crystal & case & method & remark & ω$_{harm}$ (intensity-weighted mean) [cm⁻¹] \\
\hline
alpha-cristobalite SiO$_2$ (101) surface carrying 4.9 × 10¹⁴ single silanols/cm² & band of the bend of OH bonded to Si (mixed with the Si-O stretch of OH bonded to Si; motion of the slab's own bonds; 4 modes per cell) at the reacting site before the step La-O-H* + HfCl4 → La-O-HfCl3* + HCl (earlier: LaCp3 binds at O-H and loses Cp as CpH, then H2O replaces the grafted group's Cp with OH, releasing CpH (twice)), A$_{cell}$ = 1.6 nm² & rev-vdW-DF2 & such values missed their lab check in r2SCAN+rVV10; other bonds also changed, which the equation doesn't show & 942 \\